Calculations on a single W adatom on W(110) with 25% of the surface-layer atoms replaced by Ag with GGA-PBEsol (remark: not checked against measurements; the added element's arrangement is assumed) yield an exchange-mechanism migration barrier of the adatom at the surface of 1.951 eV.